Calculated properties

Na₆CrO₄(O₂)₂ (P31m)
functional: r2SCAN meta-GGA
calculated density: 2.77 g/cc
formation energy ΔE_cp relative to the most competing phases: 34 meV per atom
cohesive energy E_c: 3.75 eV per atom

Ti₂Ta₂C₂Bi (P6₃/mmc)
functional: r2SCAN meta-GGA
calculated density: 11.06 g/cc
formation energy ΔE_cp relative to the most competing phases: 77 meV per atom
cohesive energy E_c: 6.72 eV per atom
total density of states (TDOS) at E_F: 0.52 per eV per atom

(20-1)-oriented MnTi₇O₁₆ surface (P2₁/m)
functional: the study of adsorption in HSE06 (starting from r2SCAN's structures)
ΔE_ads(H₂O) at the HSE06 level: -0.76 eV
ΔE_ads(NH₃) at the HSE06 level: -1.28 eV
HSE06 adsorption energy difference (H₂O minus NH₃): 0.52 eV

GaAl₂As₃ (Cc)
functional: r2SCAN meta-GGA
formation enthalpy: -0.56 eV per atom

Ba₂BiInO₆ (Fm-3m)
functional: r2SCAN meta-GGA
calculated density: 7.61 g/cc
formation energy ΔE_cp relative to the most competing phases: -29 meV per atom
cohesive energy E_c: 4.72 eV per atom

Zn₄GeTe₅ (P3m1)
functional: r2SCAN+rVV10
mean atomic volume: 28.1 Å³ per atom

spinel CdAl2O4 (Fd-3m)
functional: r2SCAN+rVV10
modulus of rigidity (G): 71 GPa
Young's modulus E: 190 GPa

Zn2SiO4 (R-3)
functional: r2SCAN meta-GGA
E_ST (hole): 0.54 eV
STH level depth: 1.62 eV

Ti₃WSi₄As₄ (P4mm)
functional: r2SCAN meta-GGA
B_0: 148 GPa

ZnAl₂SnN₄ (Pc)
functional: r2SCAN meta-GGA
calculated density: 5.16 g/cc
cohesive energy E_c: 4.74 eV per atom

Ca₂BiNbO₆ (R3)
functional: HSE06 hybrid DFT
calculated E_g (direct): 4.19 eV
calculated SOC-corrected band gap: 3.61 eV

Ir4Si3As2Te3 (P-1)
functional: r2SCAN+rVV10
calculated density: 10.32 g/cc
formation energy ΔE_cp relative to the most competing phases: 23 meV per atom
cohesive energy E_c: 5.40 eV per atom

LiTmHfSe₄ (P4₁22)
functional: G0W0 with the Wannier-Mott model (from r2SCAN)
remark: with the binding by the Wannier-Mott model; 4f levels left out
calculated G0W0+BSE optical gap: 2.49 eV
lowest direct exciton energy (G0W0+BSE): 2.49 eV

CoTa₃S₆ (P6₃22)
functional: r2SCAN meta-GGA
calculated band gap: 0.00 eV
measured: band gap = 0 eV (metallic, no gap)

Pm8Al3N6 (P2/m)
functional: r2SCAN meta-GGA
calculated density: 6.93 g/cc
formation energy ΔE_cp relative to the most competing phases: 51 meV per atom
total density of states (TDOS) at E_F: 0.25 per eV per atom

CaScTiO₄F (Pnma), ion: O, by: vacancy, directions: 1
functional: a learned potential (on structures that it relaxed and DFT didn't)
remark: here with no correction for the supercell's size
MLIP migration energy for vacancy-mediated O diffusion along the most favorable pathway: 0.52 eV

V2O5 (P-4m2)
functional: r2SCAN+U
modulus of rigidity (G): 40 GPa
Young's modulus E: 101 GPa

Ga₂Al₈As₅P₅ (C2)
functional: HSE06 hybrid DFT
mean atomic volume: 21.7 Å³ per atom

Ni₃Si₄O₁₂ (P-1), element: O
functional: r2SCAN+U
surface oxygen vacancy formation energy: 1.19 eV

Sc₄Ru₂ZnGa (P4/mmm)
functional: r2SCAN meta-GGA
calculated density: 6.21 g/cc
formation energy ΔE_cp relative to the most competing phases: 56 meV per atom
cohesive energy E_c: 4.70 eV per atom
total density of states (TDOS) at E_F: 0.54 per eV per atom

Ba₃(O₂)₇ (Amm2)
functional: r2SCAN+rVV10
calculated density: 4.18 g/cc
formation energy ΔE_cp relative to the most competing phases: 40 meV per atom
cohesive energy E_c: 3.88 eV per atom
total density of states (TDOS) at E_F: 0.14 per eV per atom

(210)-oriented CuAl₂PN₄ surface (Pnma)
functional: r2SCAN meta-GGA
valence band maximum below the vacuum level: 4.42 eV

(100)-oriented Mg₄Pd₅Sb₄ surface (P-4m2)
functional: r2SCAN meta-GGA
r2SCAN E_ads(H₂, molecular): -0.07 eV

ordered Hg₀.₁₂₅Cd₀.₈₇₅Te (F-43m)
functional: r2SCAN+rVV10
formation enthalpy: -0.47 eV per atom